We ran HSE06 hybrid DFT on interstitial Fe in MgAl2O4 spinel in Fd-3m (remark: a lower state may be missing; this method missed its lab check on levels) and found that its zero-phonon line energy E_ZPL for capture of a hole by the defect with charge +1 is 4.82 eV, its reorganisation energy λ for hole capture by a centre of charge +1 is 1.21 eV, its avg. phonon energy (h⁺ capture at q = +1) is 87 meV, its lower bound on the Huang–Rhys factor S for hole capture in charge state +1 is 13.9, its classical energy barrier for hole capture by multiphonon emission at charge +1 is 2.69 eV and its emission peak energy for radiative hole capture in charge state +1 is 3.61 eV.
When the protonolysis reaction InF3 + CH3C(O)OH → In(CH3C(O)O)F2 + HF in the gas phase is calculated with PW6B95-D3(BJ)//ωB97X-D3(BJ), the H(products) − H(reactants) at 298 K is -69.8 kJ mol⁻¹.
When He interstitial migration in trinickel silicide in Pm-3m, No. 221 is calculated with PBEsol on rescaled r2SCAN geometries (remark: not checked against measurements), the E_m (3D diffusion, without ZPE) is 0.43 eV and the E_m for 3D diffusion (incl. r2SCAN ZPE) is 0.41 eV.
We ran r2SCAN ΔSCF on r2SCAN+rVV10 geometries on an F atom (in F5W; bonded to W; F-W 1.85 Å; one of 2 alike) of the adsorbed product of the step WF6 → WF5* + F* on bare Rh(111) surface (adsorbed at an areal density of 1.01/nm²) (remark: not checked against measurements; the product may have lower forms) and found that its F 1s binding energy shift relative to F bonded to W in gas-phase WF6 (work function of the adsorbate-free surface added) is -3.85 eV, its F 1s BE shift, initial-state part (adsorbate-free surface WF added, reference: F bonded to W in gas-phase WF6) is -1.13 eV and its F 1s BE shift due to final-state effects, referenced to F bound to W in WF6 vapor (WF of the adsorbate-free surface added to the BE) is -2.72 eV.
When gaseous SiMe2(OtBu) (name: (tert-butoxo)dimethylsilicon) is calculated with G0W0@ωB97X-D3(BJ)//ωB97X-D3(BJ) (remark: not checked against measurements), the E_B of occupied level 7 (numbered from the HOMO, degenerate levels grouped) is 12.7 eV, the E_B of occupied level 8 (numbered from the HOMO, degenerate levels grouped) is 13.0 eV, the E_B of occupied level 9 (numbered from the HOMO, degenerate levels grouped) is 13.2 eV, the E_B of occupied level 10 (numbered from the HOMO, degenerate levels grouped) is 13.8 eV, the E_B of occupied level 11 (numbered from the HOMO, degenerate levels grouped) is 14.1 eV and the E_B of occupied level 12 (numbered from the HOMO, degenerate levels grouped) is 14.5 eV.
We ran GGA-PBEsol on the band of the symmetric C-H stretch of CH3 bonded to Si (3 modes per cell) at the reacting site after the step SiMe3(NMe2) → SiMe3* + NMe2* on bare Au(111) (1.2 nm² cell) (remark: not checked against measurements; the real surface's full reconstruction is left out; the product may have lower forms) and found that its out-of-plane IR intensity per cell is 3.9 km/mol.
We ran HISS + transition-state theory with a kT/h prefactor on a C3≡Si• dangling bond near the Al2O3/4H-SiC(0001) interface (0.9 Å into the 4H-SiC from interface 1, the Si face, (0001), of 4H-SiC against Al2O3, total charge 0, reaction: Si-H + H′2 → Si-H′ + HH′) (remark: one path at one site in one model; the same calculation in HSE06 missed its lab check) and found that its common logarithm of the forward rate coefficient in s⁻¹, with zero-point correction, at 125 °C is -12.0, its common logarithm of the forward rate coefficient in s⁻¹, with zero-point correction, at 400 °C is -1.6, its log10 of the backward rate constant in s⁻¹, including ZPE correction, at 125 °C is -11.7 and its log10 of the backward rate constant in s⁻¹, including ZPE correction, at 400 °C is -1.4.
When a Ga atom (bonded to 4 O; 3.93 Å from the defect) at an O vacancy holding one H (charge -1; as H on metal; the missing O was bonded to 1 Ga and 2 Zn; nearest metals Zn at 1.3 Å, Zn at 2.0 Å, Ga at 2.7 Å, Ga at 3.2 Å and Ga at 3.4 Å) in amorphous Ga-Zn oxide (Ga:Zn = 1:2) is calculated with r2SCAN meta-GGA (remark: not checked against measurements; a learned potential made the glass; metals trap two of the electrons, and in HSE06 such forms are almost never as stable as charge +1; without the cell's charged background, about 0.2 eV higher per unit of positive charge; with the core hole its sign may differ), the Ga 1s XPS binding energy shift (initial-state approximation) referenced to the mean of all Ga sites in the defect-free film is -0.01 eV and the initial-state chemical shift of the Ga 1s XPS binding energy from the same atom's defect-free value is -0.03 eV.
When a single Ta adatom on the Ir(110) surface is calculated with GGA-PBEsol (remark: the same calculation in r2SCAN+rVV10 missed its lab check on barriers), the adatom migration barrier for hopping in the most favorable direction is 0.866 eV, the E_d (hopping, second easiest direction) is 2.186 eV and the exchange diffusion barrier with a surface atom is 0.893 eV.
We ran PBEsol on rescaled r2SCAN geometries on a free-standing [100] NW (diameter 1.15 nm) of platinum dialuminide in Fm-3m, No. 225 (36 atoms per unit cell, composition Al24Pt12) (remark: partly reconstructed from the ideal cut) and found that its N(E_F) is 0.287 states/(eV atom).
We ran harmonic transition-state theory on r2SCAN+rVV10//rev-vdW-DF2 on the Langmuir–Hinshelwood step TiCl* + H* → Ti* + HCl* on the Si/Ti-terminated (0001) face of Ti5Si3 (remark: the same calculation in rev-vdW-DF2 missed its lab check on barriers; run without spin, with rev-vdW-DF2's change with spin added; the program warned about an electronic state; the path's real top is probably higher; probably too high; only an estimate, as no saddle converged) and found that its log10 of the forward reaction rate per site in s⁻¹ at unit coverages and 200 °C is -24.1, its log10 of the forward reaction rate per site in s⁻¹ at unit coverages and 300 °C is -17.2, its log10 of the forward reaction rate per site in s⁻¹ at unit coverages and 400 °C is -12.4 and its log10 of the backward rate constant in site⁻¹ s⁻¹ at 300 °C and unit coverages is 12.4.
When an O atom (bonded to 1 Ga and 2 Zn at 1.85 to 1.93 Å) in Ga-Zn-O in the amorphous phase (Ga:Zn at. ratio 1:5) (quenched sample no. 4, free of defects) is calculated with r2SCAN meta-GGA (remark: such values missed their lab check; a learned potential made the glass), the oxygen-17 quadrupolar coupling C_Q is 4.31 MHz and the EFG tensor asymmetry is 0.43.
When the aqueous oxidation of the Si-Si bond of Si(OH)F-Si on an edge of a ten-atom cage cut from silicon and capped with H, as on a (100) face (a cluster model of silicon) by H2SO5 (3 further explicit waters, etchant at 1 mol/L, its parts already together, multistep oxidation) is calculated with r2SCAN-D4/SMD//B3LYP-D4 (remark: this method missed its lab check), the Gibbs free energy of the reactant complex relative to the separated reactants at 25 °C is 14.3 kJ mol⁻¹, the Gibbs free energy of the first transition state (Si-O bond formation and H transfer) relative to the separated reactants at 25 °C is 54.7 kJ mol⁻¹, the ΔG of the adduct intermediate with respect to the separate reactants at 25 °C is 49.7 kJ mol⁻¹, the G_rel of TS2 (Si–O formation + Si–Si scission + O–O scission + H transfer, 25 °C, zero at isolated reactants) is 41.9 kJ mol⁻¹ and the G_rel of the product complex (25 °C, reference: infinitely separated reactants) is -496.4 kJ mol⁻¹.
When SiH2Cl2 adsorbed on bare diamond(100), with symmetric dimers (2×1) (coverage 0.99 per nm², intact) is calculated with r2SCAN+rVV10 (remark: a lower magnetic state wasn't used; at best metastable, as a reacted form is lower in r2SCAN+rVV10), the adsorbate net charge from Bader analysis is -0.01 e and the vacuum-level change caused by the adsorbate is -0.40 eV.
When the metal atom (of those within 4 Å) whose 1s level changes most at an O vacancy (charge +2) in reduced-density amorphous InGaZnO4 (ρ = 5.24 g cm⁻³) is calculated with HSE06 on r2SCAN geometries (remark: such values missed their lab check; a learned potential made the glass; some sites aren't minima in HSE06; most sites include a lasting rearrangement of the glass), the ⁶⁷Zn nuclear quadrupole coupling constant C_Q (mean absolute value, 21 sites with Zn in that position) is 41.9 MHz, the lowest absolute value of C_Q(⁶⁷Zn) across 21 Zn-occupied sites is 13.7 MHz, the ⁶⁷Zn C_Q magnitude (max of 21 Zn sites) is 58.3 MHz, the 1σ scatter of absolute ⁶⁷Zn C_Q values over 21 sites occupied by Zn is 14.3 MHz and the average of abs(C_Q) for zinc-67 over the 12 sites where it is bound to 3 O is 52.2 MHz.
We ran r2SCAN ΔSCF on HSE06 geometries on an Al atom (bonded to 3 N at 1.87 to 1.89 Å and 1 S at 2.24 Å; bonded to the added S; 1.7 Å into the Al0.25Ga0.75N from the interface at the N face (000-1) of Al0.25Ga0.75N) at an N dangling bond (backed by two Ga and one Al) with S in place of the N (charge 0; 0.6 Å into the Al0.25Ga0.75N from the interface at the N face (000-1) of Al0.25Ga0.75N) in a stack of (0001) Al0.25Ga0.75N capped with Al2O3 (remark: atoms' shifts narrowly missed their lab check; one small model of the interface; the glass has partly ordered; the frozen core made Al's shifts 12% off in test molecules) and found that its Al 2p BE shift vs. the same atom without the defect is 0.02 eV.
When the recoil ejection of W from the surface of pristine W(100) (recoil at 25° to the outward surface normal, random open azimuth, outermost W with 9 W-W bonds to the surface, 0.80 nm² periodic cell, 0 K) is calculated with r2SCAN meta-GGA, the ⟨d(W-W)⟩ to the surface before the kick is 2.90 angstrom, the pre-kick Bader charge of the kicked W is -0.13 e and the avg. Bader charge (bonded W neighbors, pre-kick) is -0.02 e.
We ran r2SCAN+rVV10 on the band of the O-H stretch of hydrogen-bonded OH bonded to two Hf (one mode per cell) at the reacting site before the step N-H* + SiMe3(NMe2) → N-SiMe3* + HNMe2 on aminated monoclinic HfO2(001) covered with bridging NH2 (3.8 per nm²) and bridging OH (3.8 per nm²) (cell covering 1.1 square nanometres) (remark: not checked against measurements) and found that its out-of-plane IR intensity per cell is 1.5 km/mol.
When an I atom (bonded to C, and to 2 Co of the surface) of intact adsorbed EtI on bare Co(0001) surface (adsorbed at an areal density of 1.19/nm²) is calculated with r2SCAN ΔSCF on r2SCAN+rVV10 geometries (remark: not checked against measurements; at best metastable, as a reacted form is lower), the core-level I 3d5/2 binding-energy shift (relative to I bonded to C in gaseous EtI, after adding the adsorbate-free surface's work function) is -0.70 eV, the initial-state part of the I 3d5/2 shift (relative to I bonded to C in gaseous EtI, after adding the adsorbate-free surface's work function) is 2.51 eV and the final-state (screening) part of the I 3d5/2 shift (relative to I bonded to C in gaseous EtI, after adding the adsorbate-free surface's work function) is -3.21 eV.
We ran r2SCAN+rVV10 on a single titanium adatom on aluminum (111) subjected to 3% in-plane biaxial compression (remark: not checked against measurements; functionals disagree on its spin) and found that its adatom migration barrier for hopping in the most favorable direction is 0.074 eV.
We ran DD-r2SCAN on the point defect As_Te in cadmium telluride (total magnetic moment 1 μB for q = 0 and 0 μB for q = -1) (remark: one charge is never the lowest (negative U); such values missed their lab check) and found that its effective vibrational energy ħΩ of the charge 0 state along the 0/-1 configuration coordinate is 6 meV, its reorganization energy in charge state -1, from the optimized geometry of charge state 0 is 0.21 eV, its S_HR in charge state -1, from the geometry of charge state 0 is 18, its effective vibrational energy ħΩ of the charge -1 state along the 0/-1 configuration coordinate is 11 meV and its luminescence band width at 0 K for capture of an electron by the defect with charge 0 is 0.14 eV.
We ran DFT-LDA on wurtzite-type GaN with beryllium substituted on 4.17% and silicon on 4.17% of the cation sites (fully relaxed, single Ga44Be2Si2N48 SQS, single domain) (remark: not checked against measurements) and found that its second-order elastic constant C11 is 371 GPa, its second-order elastic constant C12 is 138 GPa, its second-order elastic constant C13 is 100 GPa, its second-order elastic constant C33 is 413 GPa and its second-order elastic constant C44 is 99 GPa.
When an ordered monolayer of the carboxylic acid C11H5F17O2 (R-COOH → RCOO* + ½ H2, R = 1H,1H,2H,2H-perfluorodecyl) on bare Ni(111) (2.75 molecules per nm², 1 per cell) is calculated with optB88-vdW on rev-vdW-DF2 geometries (remark: this kind of calculation missed its lab check; such changes were mostly too negative; noisy by about 0.05 eV), the Φ_coated − Φ_uncoated is 0.40 eV.
When wurtzite AlN with Ga on 16.7% of the cation sites and La on 16.7% of the cation sites (stress-free, one quasi-random Al32Ga8La8N48 cell, uniform polarization reversal through the layered hexagonal structure) is calculated with DFT-LDA (remark: the same calculation in r2SCAN+rVV10 missed its lab check; real films switch at far lower fields), the intrinsic switching field from the maximum slope of the energy path, forward is 38.5 MV/cm and the intrinsic E_c from the steepest slope of the path (backward) is 35.1 MV/cm.
We ran r2SCAN meta-GGA on a Zn atom (bonded to 4 O; 2.73 Å from the defect) at an O vacancy holding one H (charge +1; as H on metal; the missing O was bonded to 2 Ga; nearest metals Ga at 1.8 Å, Ga at 2.4 Å, Zn at 2.7 Å, Ga at 2.9 Å and Zn at 3.0 Å) in amorphous indium gallium zinc oxide with an atomic ratio of In:Ga:Zn = 1:4:1 (remark: not checked against measurements; a learned potential made the glass; without the cell's charged background, about 0.2 eV higher per unit of positive charge; with the core hole its sign may differ) and found that its Zn 1s XPS binding energy shift (initial-state approximation) referenced to the mean of all Zn sites in the defect-free film is 0.47 eV and its initial-state chemical shift of the Zn 1s XPS binding energy from the same atom's defect-free value is 0.20 eV.
We ran r2SCAN+rVV10 on the band of the torsion of OH bonded to Si (one mode per cell) at the reacting site after the step Hf-O-H* + TiCl4 → Hf-O-TiCl3* + HCl (earlier: HfCl4 binds at O-H and loses Cl as HCl, then H2O replaces the grafted group's Cl with OH, releasing HCl (three times)) on Q³ α-cristobalite SiO2(101) surface (4.9 SiOH nm⁻²) (cell covering 1.6 square nanometres) (remark: not checked against measurements; the product may have lower forms; less sure, as it couples to atoms that were held) and found that its out-of-plane IR intensity per cell is 2.6 km/mol.
When Ta on Zr's site next to a vacancy of O in monoclinic ZrO2 in P21/c (charge 0, spin 1/2, on the O site with 4 Zr at a mean 2.21 Å, about C1 symmetry, nucleus: Zr with 7 O at 2.04 to 2.27 Å, 3.58 Å from the atom with the most spin) is calculated with PBEsol on HSE06 geometries (remark: hardly checked against measurements for such a metal; the isotropic part lacks core polarization), the ⁹¹Zr dipolar hyperfine term T (A∥ = a_iso + 2T) is 0.44 MHz.
We ran optB86b-vdW on r2SCAN geometries on Ir interstitial migration in titanium in P6_3/mmc, No. 194 (remark: not checked against measurements; activation energies built on it missed their lab check) and found that its migration barrier in all three dimensions is 0.29 eV.
We ran r2SCAN+rVV10//rev-vdW-DF2 on H transfer from adsorbed N2H4 to adsorbed acac, giving Hacac* + NH2NH*, on Pt(111) (Hacac: acetylacetone (enol), acac: acetylacetonate) (remark: not checked against measurements) and found that its reaction energy with each species adsorbed separately is -0.45 eV.
We ran transition-state theory on r2SCAN+rVV10 on an Os monomer on bare AlN(10-10) (remark: this method missed its lab check on barriers; assumes that the spin changes freely along the path; functionals disagree on its spin) and found that its Γ_hop per path in the second easiest direction at 25 °C is 9.8e-10 s⁻¹, its Γ_hop per path in the second easiest direction at 100 °C is 2.4e-05 s⁻¹, its Γ_hop per path in the second easiest direction at 250 °C is 2.5 s⁻¹ and its Γ_hop per path in the second easiest direction at 400 °C is 1500 s⁻¹.
When an O atom (bonded to 2 In and 2 Zn; 3.21 Å from the defect) at interstitial H (charge +1; as a hydroxyl; nearest metals Ga at 2.5 Å, Zn at 2.6 Å, Ga at 2.7 Å, In at 2.7 Å and In at 2.8 Å) in amorphous indium gallium zinc oxide with an atomic ratio of In:Ga:Zn = 1:1:2 is calculated with r2SCAN meta-GGA (remark: such values missed their lab check; a learned potential made the glass; includes a lasting rearrangement of the glass), the oxygen-17 quadrupolar coupling C_Q is 1.15 MHz and the EFG tensor asymmetry is 0.61.
When a Zn atom (bonded to 4 O; 3.73 Å from the defect) at an O vacancy (charge 0; the missing O was bonded to 2 In and 2 Zn; nearest metals In at 1.2 Å, Zn at 2.0 Å, In at 2.5 Å, Zn at 2.7 Å and Zn at 3.6 Å) in In-Zn-O in the amorphous phase (In:Zn at. ratio 1:5) is calculated with r2SCAN meta-GGA (remark: such values missed their lab check; a learned potential made the glass), the ⁶⁷Zn C_Q is 14.8 MHz and the EFG tensor asymmetry is 0.56.